DFT results

| compound | symmetry | system | method | remark | result |
|---|---|---|---|---|---|
| F-43m InAs containing 2.8×10²⁰ cm⁻³ of S_As defects (1.56% of As sites) | - | neutral dopants in a periodic supercell, lattice constants fixed at the undoped r2SCAN+rVV10 values, without SOC | TASK on r2SCAN geometries | not checked against measurements | cell volume times rms matrix element of the dopant potential between conduction states separated by 0.45 Å⁻¹ and lying 1.25 eV from the band edge 110 eV Å³ |
| alpha-quartz SiO2 | P3221 | As on Si's site, charge 0, spin 1/2, about C2 symmetry, nucleus: Si with 4 O at 1.61 to 1.63 Å, 3.13 Å from the atom with the most spin, mean of 2 alike | PBEsol on HSE06 geometries | this charge is never the stable one; the isotropic part lacks core polarization | ²⁹Si isotropic hyperfine coupling constant -0.66 MHz; anisotropic ²⁹Si hyperfine constant b (A∥ = a + 2b) 0.33 MHz |
| wz-AlN with a cation-site Y concentration of 33.3% | - | (0001) epitaxial film, +1% biaxial strain, alloy modeled by one Al32Y16N48 SQS | LDA | the same calculation in r2SCAN+rVV10 missed its lab check | kt^2 18.4 % |
| aqueous conversion of [Pb(C5H7O2)(H2O)3]⁺ (roughly square pyramidal, singlet, ligand bound by 2 carbonyl O) to [Pb(C5H7O2)(H2O)2]⁺ (seesaw, singlet, ligand bound by 2 carbonyl O) | - | balanced by liquid water; ligand, in any protonation state: acetylacetonate | ωB97M-V/SMD//B3LYP-D4 with no outer waters | not checked against measurements | ΔG⦵ at 25 °C -6.9 kJ/mol |
| amorphous InGaZnO4 | - | O atom (bonded to 4 Zn; to 1 Ga and 2 Zn without the defect; 3.58 Å from the defect) at an O vacancy (charge 0; the missing O was bonded to 2 Ga and 1 Zn; nearest metals Ga at 2.3 Å, Zn at 2.7 Å, Ga at 3.1 Å, Ga at 3.2 Å and Zn at 3.5 Å) | LAK on r2SCAN geometries | such values missed their lab check; a learned potential made the glass; includes a lasting rearrangement of the glass | ¹⁷O QCC (C_Q) 3.67 MHz |
| complexation reaction [Ge(OH)4] + C2H4O2 → [Ge(C2H3O2)(OH)3(H2O)] in water | - | ligand, in any protonation state: acetate | r2SCAN-D4/SMD//B3LYP-D4 with 12 explicit outer waters | not checked against measurements, and ωB97M-V/SMD's mean absolute error on binding constants is 1.8 log units | logarithmic equilibrium constant log K at 25 °C -0.6 |
| Ti(cyclo[CCHCHCHCH])(N(CH3)2)3 adsorbed on Si-terminated C54-TiSi2(111) | - | - | rev-vdW-DF2 | the surface itself rearranges | longest Ti–C bond in the adsorbed species 2.41 Å; maximum C–C bond distance in the adsorbate 1.46 Å |
| bare anatase TiO2(101) | - | ordered monolayer of the phosphonic acid C11H25O3P (R-PO(OH)2 → RPO3H* + H*, R = undecyl, H* on a surface anion), 2.58 molecules per nm², 1 per cell | rev-vdW-DF2 | - | number of gauche dihedrals in the tail chains 0 per cell; average number of bonds formed with the substrate 2 per molecule; mean O_ads–Ti_surf bond length 2.04 Å |
| Ru2Al3 | I4/mmm | interstitial Cl | r²SCAN | - | ΔV_rel, 245-site supercell 21.9 Å3; minimum interatomic distance between the defect atom and Al 2.17 Å; Bader net charge of the chlorine atom forming the defect -1.05 e |
| isolated neutral Cs–La atom pair | - | lowest potential curve found, separated-atom asymptote set to zero | scalar-relativistic MP2 | not checked against measurements; less sure, as one determinant describes the pair poorly | interaction energy ΔE_int at 2.8 Å 0.634 eV |
| Mo3Pd2N | P4132 | r2SCAN structure | PBEsol + Boltzmann transport with a constant mean free path | the same calculation in r2SCAN missed its lab check; the mean Hall coefficient's sign depends on the scattering that is assumed | single-band carrier concentration at 295 K from the absolute value of the mean RH 12.2 ×10²² cm⁻³; Hall mobility μH at 295 K per nanometer of mean free path 0.101 cm²/Vs |
| one F atom replacing one O atom in amorphous Ga-Zn oxide (Ga:Zn atomic ratio 5:1) | - | site: O, original bond lengths: O–Ga 1.90 and 1.92 Å, O–Zn 2.01 and 2.12 Å | HSE06 | a learned potential made the glass; not checked against measurements; one site in one model | incorporation energy of ½F2 into the O vacancy (initial charge 0, final charge +1, Fermi energy at the CBM, negative if exothermic) -3.75 eV; incorporation energy of ½F2 into the O vacancy (initial charge +2, final charge +1, Fermi energy at the CBM, negative if exothermic) -5.45 eV |
| V_OH defect (one H inside an O vacancy) in a-In-Ga-Zn-O with In:Ga:Zn = 1:1:2 | - | averaged over sites | r2SCAN + transition-state theory | a learned potential made the glass; not checked against measurements | log10 of the rate in Hz at 100 °C for the lowest-barrier hop that takes H off a metal and into a hydroxyl, charge +1 -1.2; log10 of the rate in Hz at 250 °C for the lowest-barrier hop that takes H off a metal and into a hydroxyl, charge +1 2.9; log10 of the rate in Hz at 400 °C for the lowest-barrier hop that takes H off a metal and into a hydroxyl, charge +1 5.2 |
| a-InGaZnO (In:Ga:Zn = 4:2:3) | - | Zn atom (neighbours O at 1.91, 2.02, 2.14 and 2.22 Å; H at 1.76 Å; nearest metal Zn at 2.72 Å; 1.76 Å from the defect) at interstitial H (charge -1; as H on metal; nearest metals Zn at 1.8 Å, In at 1.9 Å, Zn at 3.0 Å, Zn at 3.1 Å and In at 3.2 Å) | HSE06 ΔSCF on r2SCAN geometries | not checked against measurements; a learned potential made the glass; usually not the lowest form at this charge; without the cell's charged background, about 0.2 eV higher per unit of positive charge | core-electron binding energy shift ΔCEBE of Zn 2p from the Zn mean in the defect-free film -0.41 eV |
| aqueous [Co(C6H4O2)(OH)(H2O)]⁻ ion | - | distorted tetrahedral, quartet, ligand bound by 2 phenolic O; ligand, in any protonation state: catecholate | ωB97M-V/SMD//B3LYP-D4 with no outer waters | - | Wiberg bond order from Co to the ligand's phenolic O 0.27; Co-OH bond order (Wiberg) 0.37; Wiberg bond index for Co–O(aqua) 0.16 |
| NH3/ScSi(010) adlayer (Sc/Si-terminated substrate, cell axes c < a < b) | - | simulation cell of 1.16 nm² in the surface plane | harmonic free energies on RPBE//rev-vdW-DF2 | not checked against measurements; rough, and ignores reactions | equilibrium surface coverage at 200 °C under 10 Pa of NH3 0.0 per nm²; equilibrium surface coverage at 300 °C under 10 Pa of NH3 0.0 per nm²; equilibrium surface coverage at 400 °C under 10 Pa of NH3 0.0 per nm² |
| Si(100)-2×1:H, with a single H on every dimer atom | - | SiH2I2 adsorbed, lateral cell area: 1.18 nm² | transition-state theory on ωB97M-V//r2SCAN+rVV10 | not checked against measurements | log10 of the rate constant for non-dissociative desorption in s⁻¹ at 150 °C 12.3 |
| gas-phase reaction Si(NMe2)3(OiPr) → Si(NMe2)3 + OiPr | - | - | r2SCAN-D4//PBE0-D3(BJ) | not checked against measurements | bond strength as the dissociation enthalpy at T = 298 K 476.4 kJ/mol |
| polar orthorhombic (space group No. 29) Hf0.5Zr0.5O2 co-substituted with Gd (12.5% of cation sites) and Ti (6.25% of cation sites) plus compensating O-site vacancies (3.12% of O sites) | - | fully relaxed (zero stress), one Hf13Zr13Gd4Ti2O62 SQS realization, single ferroelectric domain, Voigt axes 1 ∥ long lattice vector and 3 ∥ P counted from fluorite | LDA | not checked against measurements; the polar phase is strongly distorted | 33 component of the piezoelectric strain tensor d -1.7 pm/V; 31 component of the piezoelectric strain tensor d 0.0 pm/V; 32 component of the piezoelectric strain tensor d -0.9 pm/V; 15 component of the piezoelectric strain tensor d 1.1 pm/V; 24 component of the piezoelectric strain tensor d 10.6 pm/V; substrate-clamped piezoelectric response d33,f along c -2.05 pm/V |
| Ga-doped layered hexagonal Al0.67Sc0.33N (16.7% of cation sites, layers held flat) | - | lattice-matched in plane to wurtzite (0001), biaxially strained by +3%, one SQS supercell (Al24Sc16Ga8N48) | HSE06 on r2SCAN+rVV10 geometries | not checked against measurements | E_VBM − E_VBM(wurtzite film), aligned at the anions 0.81 eV; energy of the lowest unoccupied state measured from the wurtzite film's, with the anions as the common reference -0.26 eV |
| wz-Ga0.75Sc0.25N with a cation-site Y concentration of 2.08% | - | zero stress, one Ga35Sc12YN48 SQS supercell, coherent switching path through the planar layered-hexagonal structure | r2SCAN+rVV10 | - | VTS per cation 23.30 Å3; c/a ratio at the transition state 1.333; calculated band gap (at the transition state) 1.95 eV |
| GaN | - | F–vacancy complex (F_i–V_Ga), charge -1, spin 1/2, about C1 symmetry, nucleus: Ga with 4 N at 1.92 to 1.96 Å, 1.92 Å from the atom with the most spin | HSE06 | the isotropic part lacks core polarization | isotropic hyperfine parameter a(⁶⁹Ga) -104 MHz; anisotropic part (A∥ − a_iso)/2 of the ⁶⁹Ga hyperfine interaction 1.30 MHz |
| vacancy on an inner site of S in free-standing monolayer TiS3 | - | - | r2SCAN+rVV10 | a shallow level, mostly set by the cell's size; depends on the cell's size; the same atoms are lower as another defect; such values missed their lab check | (1+/0) donor level above the valence band 0.26 eV; (1+/0) donor level below the conduction band 0.26 eV; vacuum-referenced (+1/0) charge transition level -5.33 eV |
| bare (0001)-oriented α-Al2O3 substrate | - | ordered monolayer of the phosphonic acid C11H25O4P (R-PO(OH)2 → RPO3H* + H*, R = 11-hydroxyundecyl, H* on a surface anion), packing density 3.41 molecules/nm², 2 per supercell | rev-vdW-DF2 | this kind of calculation missed its lab check; protons moved, so the layer isn't quite the equation's product; includes a rearrangement of the surface | monolayer height, measured from the uncoated surface's highest atom to the molecules' highest atom with H omitted 12.6 Å |
| a-Si3N4 slab terminated by NH2 (4.3 nm⁻²) and NH (4.3 nm⁻²) | - | reaction N-[C3H7Cl2Si]* + Hf(NMe2)4 → N-Hf(NMe2)3* + [C3H7Cl2Si]NMe2 (Hf(NMe2)4 = tetrakis(dimethylamido)hafnium) at a full inhibitor layer of trichloro(propyl)silane (bound by Si(nPr)Cl3 + H* → SiC3H7Cl2* + HCl; 2.6 per nm²), less one molecule per cell,, lateral cell area 1.16 nm², under 10 Pa of gas | transition-state theory on HSE06-D3(BJ)//r2SCAN+rVV10 | not checked against measurements; a higher saddle may lie on the way; from a constrained structure, not a true saddle; its edge-sharing tetrahedra may be unusually reactive; one patch of a glass that a learned potential made; the separated products may be too high; the slab has a lower form; with estimated vibrations | log10 of the net turnover frequency in s⁻¹ at 150 °C, neglecting competing reactions -34.2; log10 of the net turnover frequency in s⁻¹ at 250 °C, neglecting competing reactions -29.0; log10 of the net turnover frequency in s⁻¹ at 350 °C, neglecting competing reactions -25.4 |
| clean Ru(0001) | - | surface Ru atom (bonded to H and 9 Ru; level with the adsorbate-free surface's top heavy atom; one of 2 alike) beside reacted MeCHO (split into C2H3O (on Ru) and H (on Ru)), θ = 0.99 nm⁻² | RPBE ΔSCF on r2SCAN+rVV10 geometries | other products may be lower | binding energy Eb of the ruthenium 3d5/2 level with respect to the Fermi energy after calibration to one experimental line 279.62 eV; EB(Ru 3d5/2) − EB(substrate Ru 3d5/2) -0.37 eV |
| TiN/Al0.67Sc0.33N/TiN stack in short circuit ((0001)-oriented wurtzite film, Ti-terminated (111) electrodes) | - | 8 cation planes thick, ordered alloy with zigzag chains of the rarer cation, at -1% biaxial strain, rock-salt TiN strained to fit the film, abrupt single-domain model, at the interface that the polarization points away from | r2SCAN+rVV10 | not checked against measurements; the electrode is strained by up to 6.5% | distance along the interface normal from the film's last cations to the 1st electrode layer 2.48 Å; first-layer buckling of the electrode 0.07 Å; total Bader charge in the interface-side half of the electrode slab 6.15 e/nm²; average Bader charge per N atom in the film's outermost N layer -2.18 e; maximum height of the film's N atoms above its outermost cation plane 0.87 Å |
| process ZrH3(SH)(g) + e⁻ → ZrH2(SH)(g) + H⁺(g) + 2e⁻ | - | - | ωB97M-V//ωB97X-D3(BJ) | not checked against measurements | thermochemical threshold at 0 K 16.50 eV |
| water-induced Ge–Ge bond scission in the GeH2F-GeH3 cluster model of germanium in aqueous solution | - | associative reaction in pure water with 3 more waters included explicitly | LC-ωPBE-D3(BJ)/SMD//B3LYP-D4 | this method missed its lab check; ωB97M-V's barriers for Ge and SiGe are far above those from measured etch rates | largest free energy barrier at 25 °C measured from the reactants or any preceding minimum 161.9 kJ/mol; per-bond log10 TST rate (rate in s⁻¹) in water alone at T = 25 °C -15.6 |
| chd adsorbed on Al-terminated RuAl(100) precovered with 9.3 Al per nm² | - | 1.07 nm² cell, chd: 1,3-cyclohexadiene | optB88-vdW//rev-vdW-DF2 | the same calculation in rev-vdW-DF2 missed its lab check on clean surfaces | ΔE_ads (negative for stable adsorption) -1.45 eV; adsorption energy difference from the bare surface (positive if weaker) 0.37 eV |
| splitting of the SiF-Si bond by HF2⁻ beneath the dimer of a water-solvated nine-atom Si(100) cage with dangling bonds saturated by hydrogen | - | 3 additional explicit water molecules, 1 M etchant, associative mechanism | ωB97M-V/C-PCM//B3LYP-D4 | this method missed its lab check; in ωB97M-V/SMD it lies below a neighboring minimum, so is no barrier from that side | G_rel of the 4th TS (2 hydrogen transfers, 25 °C, zero at separated reactants) 46.7 kJ/mol |
| dissociation of BH2(NCO)⁻ into BH(NCO) and H⁻ in the gas phase | - | - | ωB97M-V//ωB97X-D3(BJ) | not checked against measurements | dissociation energy (T = 0 K) 3.83 eV |